{"compound": "tetragonal Ca4SbAsO", "space_group": "No. 107", "method": "r2SCAN", "specific heat capacity at constant volume c_V (T = 298 K) [J/g·K]": 0.432}
{"compound": "BiZnO3", "space_group": "R3", "method": "r2SCAN", "specific heat capacity at constant volume c_V (T = 298 K) [J/g·K]": 0.326}
{"compound": "monoclinic Ba6SbP3", "space_group": "No. 11", "method": "r2SCAN+rVV10", "specific heat capacity at constant volume c_V (T = 298 K) [J/g·K]": 0.233}
{"compound": "triclinic Mg2CrWO6", "space_group": "No. 1", "method": "r2SCAN+U", "specific heat capacity at constant volume c_V (T = 298 K) [J/g·K]": 0.483}
{"compound": "cubic cesium hexachloromolybdate(IV)", "space_group": "No. 225", "method": "r2SCAN+U+rVV10", "specific heat capacity at constant volume c_V (T = 298 K) [J/g·K]": 0.370}
{"compound": "rhombohedral rubidium iodate", "space_group": "No. 160", "method": "r2SCAN", "specific heat capacity at constant volume c_V (T = 298 K) [J/g·K]": 0.395}
{"compound": "rhombohedral ZnSc2GeO6", "space_group": "No. 146", "method": "r2SCAN", "specific heat capacity at constant volume c_V (T = 298 K) [J/g·K]": 0.580}
{"compound": "monoclinic cobalt metagermanate", "method": "r2SCAN+U", "specific heat capacity at constant volume c_V (T = 298 K) [J/g·K]": 0.514}
{"compound": "tetragonal MgZn3Te4", "space_group": "No. 121", "method": "r2SCAN+rVV10", "specific heat capacity at constant volume c_V (T = 298 K) [J/g·K]": 0.261}
{"compound": "rhombohedral Bi3InS6", "space_group": "No. 160", "method": "r2SCAN+rVV10", "specific heat capacity at constant volume c_V (T = 298 K) [J/g·K]": 0.252}
{"compound": "MgC2S2O6F6", "space_group": "R-3", "method": "r2SCAN+rVV10", "specific heat capacity at constant volume c_V (T = 298 K) [J/g·K]": 0.822}
{"compound": "orthorhombic ZrSnSe4", "space_group": "No. 44", "method": "r2SCAN+rVV10", "specific heat capacity at constant volume c_V (T = 298 K) [J/g·K]": 0.272}
{"compound": "monoclinic Y2Cu2O5", "space_group": "No. 12", "method": "r2SCAN", "specific heat capacity at constant volume c_V (T = 298 K) [J/g·K]": 0.473}
{"compound": "orthorhombic Ca4MgSi2N6", "space_group": "No. 70", "method": "r2SCAN", "specific heat capacity at constant volume c_V (T = 298 K) [J/g·K]": 0.723}
{"compound": "NaTlS2", "space_group": "R-3m", "method": "r2SCAN", "specific heat capacity at constant volume c_V (T = 298 K) [J/g·K]": 0.325}
{"compound": "rhombohedral magnesium telluride", "space_group": "No. 160", "method": "r2SCAN+rVV10", "specific heat capacity at constant volume c_V (T = 298 K) [J/g·K]": 0.308}
{"compound": "Ni3(BO3)2", "space_group": "Pnnm", "method": "r2SCAN+U", "specific heat capacity at constant volume c_V (T = 298 K) [J/g·K]": 0.605}
{"compound": "cubic Zn4TeSe3", "space_group": "No. 215", "method": "r2SCAN+rVV10", "specific heat capacity at constant volume c_V (T = 298 K) [J/g·K]": 0.303}
{"compound": "rhombohedral K3Ag3As2", "space_group": "No. 166", "method": "r2SCAN+rVV10", "specific heat capacity at constant volume c_V (T = 298 K) [J/g·K]": 0.328}
{"compound": "rhombohedral GeNb2O6", "space_group": "No. 160", "method": "r2SCAN", "specific heat capacity at constant volume c_V (T = 298 K) [J/g·K]": 0.492}
{"compound": "Bi2MgTiO6", "space_group": "R3", "method": "r2SCAN", "specific heat capacity at constant volume c_V (T = 298 K) [J/g·K]": 0.341}
{"compound": "orthorhombic vanadium dioxyfluoride", "space_group": "No. 62", "method": "r2SCAN+rVV10", "specific heat capacity at constant volume c_V (T = 298 K) [J/g·K]": 0.709}
{"compound": "α-beryllium hydride", "space_group": "No. 72", "method": "r2SCAN", "specific heat capacity at constant volume c_V (T = 298 K) [J/g·K]": 2.60}
{"compound": "orthorhombic K2GdF5", "space_group": "No. 62", "method": "r2SCAN", "specific heat capacity at constant volume c_V (T = 298 K) [J/g·K]": 0.548}